crystal	symmetry	functional	result
2H-silver iron oxide	-	r²SCAN+U shifted to the HSE06 gap	n⊥c (λ = 589 nm) 2.71; index of refraction along c at a wavelength of 589 nm 2.57
barium americate	C2/c	r²SCAN shifted to the HSE06 gap	refractive index n for 589 nm light polarised nearly normal to the b–c plane 2.16; refractive index for 589 nm light polarised parallel to the b-axis 2.76; RI at 589 nm (3° from the c axis) 2.91
lanthanum orthovanadate	P4/nbm	r²SCAN shifted to the HSE06 gap	n⊥c (λ = 589 nm) 2.17; index of refraction along c at a wavelength of 589 nm 2.29
Sr8As5I	I-4	r²SCAN+rVV10 shifted to the HSE06 gap	n⊥c (λ = 589 nm) 3.40; index of refraction along c at a wavelength of 589 nm 3.48
KPbVCl6	P312	r²SCAN+U+rVV10 shifted to the HSE06 gap	n⊥c (λ = 589 nm) 1.94; index of refraction along c at a wavelength of 589 nm 1.80
Cs2ZrCl8	C2/m	r²SCAN+rVV10 shifted to the HSE06 gap	index of refraction along c at a wavelength of 589 nm 1.72; refractive index for 589 nm light polarised parallel to the b-axis 1.73; n(589 nm) for E ⊥ bc 1.94
CsRbPdS2	Imm2	r²SCAN+rVV10 shifted to the HSE06 gap	refractive index n along [100] at λ = 589 nm 2.85; refractive index for 589 nm light polarised parallel to the b-axis 2.40; index of refraction along c at a wavelength of 589 nm 2.06
CaB2C6	Fmm2	r²SCAN shifted to the HSE06 gap	refractive index n along [100] at λ = 589 nm 3.98; refractive index for 589 nm light polarised parallel to the b-axis 2.06; index of refraction along c at a wavelength of 589 nm 3.19
SrCl6F2	P-1	r²SCAN+rVV10 shifted to the HSE06 gap	n(589 nm) at 42° from the a axis 1.54; RI at 589 nm (26° from the c axis) 2.03; n (λ = 589 nm, E at 3° to b) 2.16
LiInSnSe4	I-4	r²SCAN+rVV10 shifted to the HSE06 gap	n⊥c (λ = 589 nm) 2.75; index of refraction along c at a wavelength of 589 nm 2.74
C15H9BrMnN3O3	P-1	r²SCAN+rVV10 shifted to the HSE06 gap	refractive index n for 589 nm light polarised nearly normal to the b–c plane 1.76; RI at 589 nm (34° from the c axis) 2.04; n (λ = 589 nm, E at 31° to b) 2.29
Ca2Ag2F7	C2/m	r²SCAN shifted to the HSE06 gap	n(589 nm) at 22° from the a axis 0.15; refractive index for 589 nm light polarised parallel to the b-axis 1.31; RI at 589 nm (33° from the c axis) 1.47
Ba3Si4As6	P21/m	r²SCAN+rVV10 shifted to the HSE06 gap	n(589 nm, E ⊥ ab) 3.57; refractive index for 589 nm light polarised parallel to the b-axis 3.66; refractive index n along [100] at λ = 589 nm 3.75
tetragonal perovskite potassium trifluorochromate(II)	-	r²SCAN+U shifted to the HSE06 gap	n⊥c (λ = 589 nm) 1.64; index of refraction along c at a wavelength of 589 nm 1.49
Cs3Fe2F9	P63/mmc	r²SCAN+U shifted to the HSE06 gap	n⊥c (λ = 589 nm) 1.55; index of refraction along c at a wavelength of 589 nm 1.53
NaPuBr4	C2/m	r²SCAN+rVV10 shifted to the HSE06 gap	n(589 nm) at 16° from the a axis 1.74; refractive index for 589 nm light polarised parallel to the b-axis 1.80; RI at 589 nm (26° from the c axis) 1.82
Mn2HfSe6	C2/m	r²SCAN+rVV10 shifted to the HSE06 gap	RI at 589 nm (31° from the c axis) 3.72; n(589 nm) at 15° from the a axis 3.50; refractive index for 589 nm light polarised parallel to the b-axis 3.85
K3Mg2US6	C2/m	r²SCAN shifted to the HSE06 gap	n(589 nm, E ⊥ ab) 2.12; refractive index for 589 nm light polarised parallel to the b-axis 2.25; refractive index n along [100] at λ = 589 nm 2.25
La2GdB10O19	C2	r²SCAN shifted to the HSE06 gap	refractive index for 589 nm light polarised parallel to the b-axis 1.72; n(589 nm) at 21° from the a axis 1.76; RI at 589 nm (23° from the c axis) 1.77
KTl2F8	C2/m	r²SCAN shifted to the HSE06 gap	refractive index for 589 nm light polarised parallel to the b-axis 1.63; n(589 nm) at 41° from the a axis 1.64; RI at 589 nm (35° from the c axis) 1.90
C4H6O6Zn	P21/c	r²SCAN+rVV10 shifted to the HSE06 gap	n(589 nm) at 30° from the a axis 1.64; refractive index for 589 nm light polarised parallel to the b-axis 1.81; RI at 589 nm (24° from the c axis) 1.82
Cs2Co3ScF12	P-1	r²SCAN+U shifted to the HSE06 gap	RI at 589 nm (36° from the c axis) 1.52; n(589 nm, E nearly ⊥ ac) 1.53; n(589 nm) at 6° from the a axis 1.71
Cs2UOI5	I4mm	r²SCAN+U shifted to the HSE06 gap	n⊥c (λ = 589 nm) 1.97; index of refraction along c at a wavelength of 589 nm 1.96
CrVCl4	C2/c	r²SCAN+U shifted to the HSE06 gap	refractive index at 589 nm for light polarized nearly perpendicular to the ab plane 1.81; n(589 nm) at 4° from the a axis 1.85; refractive index for 589 nm light polarised parallel to the b-axis 1.86
Ca(AsF3)(AsF6)2	P212121	r²SCAN shifted to the HSE06 gap	refractive index n along [100] at λ = 589 nm 1.43; refractive index for 589 nm light polarised parallel to the b-axis 1.43; index of refraction along c at a wavelength of 589 nm 1.42
SrLaTcN4	P21/m	r²SCAN shifted to the HSE06 gap	refractive index at 589 nm for light polarized nearly perpendicular to the ab plane 2.58; refractive index for 589 nm light polarised parallel to the b-axis 2.60; n(589 nm) at 5° from the a axis 2.76
Cs3PtH5	P4/mbm	r²SCAN shifted to the HSE06 gap	n⊥c (λ = 589 nm) 1.89; index of refraction along c at a wavelength of 589 nm 1.90
ordered Hg0.5Zn0.5Se	Pmn21	r²SCAN+rVV10 shifted to the HSE06 gap	refractive index n along [100] at λ = 589 nm 2.84; refractive index for 589 nm light polarised parallel to the b-axis 3.00; index of refraction along c at a wavelength of 589 nm 2.91
RbTl2PuF6	P21/c	r²SCAN shifted to the HSE06 gap	refractive index for 589 nm light polarised parallel to the b-axis 1.64; RI at 589 nm (12° from the c axis) 1.66; n(589 nm) at 22° from the a axis 1.67
La3Al2VO9	C2/m	r²SCAN+U shifted to the HSE06 gap	n(589 nm) at 37° from the a axis 2.10; refractive index for 589 nm light polarised parallel to the b-axis 2.14; RI at 589 nm (38° from the c axis) 2.14
Na3NdTb2S6	C2/m	r²SCAN shifted to the HSE06 gap	n(589 nm, E ⊥ ab) 2.24; refractive index n along [100] at λ = 589 nm 2.39; refractive index for 589 nm light polarised parallel to the b-axis 2.39
BaAgIrF6	P312	r²SCAN shifted to the HSE06 gap + SOC	n⊥c (λ = 589 nm) 1.60; index of refraction along c at a wavelength of 589 nm 1.58